Within DD-PBE0 on HSE06 geometries, a B atom occupying a C lattice site in 3C-SiC (3C polytype, charge 0, spin 1/2, about C1 symmetry, nucleus: Si with 3 C at 1.88 to 1.91 Å and 1 B at 1.93 Å, 1.93 Å from the atom with the most spin) (remark: the isotropic part lacks core polarization) is found to have an isotropic ²⁹Si hyperfine coupling a of 11.1 MHz and an axial ²⁹Si hyperfine coupling b (A∥ = a + 2b) of -2.99 MHz.
A substitutional C dopant complexed with a single vacancy in Si (charge -1, spin 1/2, about Cs symmetry, nucleus: Si with 4 Si at 2.35 to 2.36 Å, 5.88 Å from the atom with the most spin) was studied in r²SCAN on HSE06 geometries (remark: the isotropic part lacks core polarization), where its isotropic ²⁹Si hyperfine coupling a equals -14.2 MHz and its axial ²⁹Si hyperfine coupling b (A∥ = a + 2b) equals -1.92 MHz.
Within DD-PBE0 on HSE06 geometries, an As atom occupying a N lattice site in beta-Si₃N₄ (space group P6₃/m, no. 176) (charge -3, spin 1/2, on the N site with 3 Si at a mean 1.74 Å, about C1 symmetry, nucleus: Si with 4 N at 1.71 to 1.75 Å, 3.44 Å from the atom with the most spin) (remark: this charge is never the stable one; the isotropic part lacks core polarization) is found to have an isotropic ²⁹Si hyperfine coupling a of -12.4 MHz and an axial ²⁹Si hyperfine coupling b (A∥ = a + 2b) of -1.18 MHz.
Within DD-PBE0 on HSE06 geometries, a P atom occupying an O lattice site in low quartz (SiO₂) (charge 0, spin 1/2, about C1 symmetry, nucleus: Si with 3 O at 1.61 to 1.62 Å and 1 P at 2.17 Å, 2.17 Å from the atom with the most spin, mean of 2 alike) (remark: the isotropic part lacks core polarization) is found to have an isotropic ²⁹Si hyperfine coupling a of 33.6 MHz and an axial ²⁹Si hyperfine coupling b (A∥ = a + 2b) of -1.07 MHz.
Within PBEsol on HSE06 geometries, an interstitial H atom in zinc-blende Si₀.₅Ge₀.₅ (an ordered alloy, charge 0, spin 1/2, about C3v symmetry, nucleus: Si with 4 Ge at 2.40 to 2.41 Å and 1 H at 2.54 Å, 5.92 Å from the atom with the most spin, mean of 3 alike) (remark: this charge is never the stable one; probably depends on the cell's size; sensitive to the k-mesh; the isotropic part lacks core polarization) is found to have an isotropic ²⁹Si hyperfine coupling a of -1.05 MHz and an axial ²⁹Si hyperfine coupling b (A∥ = a + 2b) of -2.00 MHz.